{"formula": "Sn2Ge5Si5", "sg": "#1", "case": "neutral Sn_Si defect (site 1 of 5), 36-atom simulation cell, with respect to the elemental phases", "xc": "GGA-PBE", "remark": "doubtful: it includes the strain energy of another functional's geometry", "formation energy [eV]": 0.1}
{"formula": "Si2GeN4", "sg": "#11", "case": "O_N defect (site 3 of 4), 1/16 substitution", "xc": "GGA-PBE", "unit cell dimension a [Å]": 7.844, "b lattice parameter [Å]": 2.975, "unit-cell edge length c [Å]": 7.888, "⟨d⟩ from the doped site to its 3 NNs [Å]": 1.889, "per-atom volume change ΔV/V_0 [%]": 1.414}
{"formula": "W2Se3Te", "sg": "#156", "case": "Sb_Te defect, 1/4 substitution", "xc": "PET-OMat-S+D3(BJ) (machine-learned potential)", "substitution energy [eV]": 0.7}
{"formula": "ScLuSi2O7", "sg": "#5", "case": "neutral v_Si defect, 33-atom simulation cell, with respect to the elemental phases", "xc": "AM05", "remark": "doubtful: it includes the strain energy of another functional's geometry", "formation energy [eV]": 16.0}
{"formula": "SnSe2O6", "sg": "#14", "xc": "r²SCAN+rVV10", "calculated E_gap [eV]": 3.9}
{"formula": "AgLiTe(110)", "sg": "#216", "case": "9.2 Å slab", "xc": "HSE06@PBE", "EA [eV]": 2.8}
{"formula": "Nb2CN", "sg": "#44", "case": "neutral v_N defect, 32-atom simulation cell, with respect to the elemental phases", "xc": "r²SCAN+D3(BJ)-ATM", "remark": "doubtful: it includes the strain energy of another functional's geometry", "formation energy [eV]": 3.7}
{"formula": "InCu2LaO4(010)", "sg": "#12", "case": "7.3 Å slab", "xc": "SevenNet-l3i5 (machine-learned potential)", "specific surface energy [J/m^2]": 0.6}
{"formula": "β-trisilicon tetranitride", "case": "neutral v_Si defect, cell size N_atoms = 28", "xc": "r²SCAN", "total magnetization of the cell [μ_B]": 4, "largest on-site spin moment [μ_B]": 0.734}
{"formula": "Pt2Pd4GeSi2", "sg": "Amm2", "xc": "SevenNet-l3i5 (machine-learned potential)", "bulk modulus B_0 [GPa]": 169}
{"formula": "PbBaSO6(110)", "sg": "#216", "case": "8.8 Å slab", "xc": "GGA-PBE", "remark": "doubtful: the cell's symmetry or starting geometry may have kept it from a lower structure", "workfunction [eV]": 5.6}
{"formula": "TaLi5O5", "sg": "#12", "case": "neutral Ta_i defect, cell size N_atoms = 33", "xc": "r²SCAN", "largest on-site spin moment [μ_B]": 0.197}
{"formula": "Co2NiCu", "sg": "Pmm2", "case": "Pt substituting for Cu, 25% Pt", "xc": "PW91", "D(E) averaged from about 0.4 eV below to about 0.4 eV above E_F [states/eV per atom]": 1.086, "spin polarization ratio near the Fermi energy [%]": -66.40, "total magnetization of the cell [μ_B]": 15.97, "largest on-site spin moment [μ_B]": 1.720}
{"formula": "TiBeCTe(11-20)", "sg": "#160", "case": "6.7 Å slab", "xc": "GGA-PBE", "remark": "doubtful: it includes the strain energy of another functional's geometry", "specific surface energy [J/m^2]": -0.8}
{"formula": "In2LaCa", "sg": "#139", "xc": "LDA", "remark": "doubtful: it includes the strain energy of another functional's geometry", "excess enthalpy over a mechanical mixture of I4/mmm CaIn and I4/mmm LaIn [meV/atom]": -8.016}
{"formula": "GeSiCSn", "sg": "#160", "case": "Ga_Ge defect (3-fold site), 1/8 substitution", "xc": "GGA-PBE", "unit cell dimension a [Å]": 3.697, "unit-cell edge length c [Å]": 38.42, "⟨d⟩ from the doped site to its 3 NNs [Å]": 2.352, "per-atom volume change ΔV/V_0 [%]": -0.421}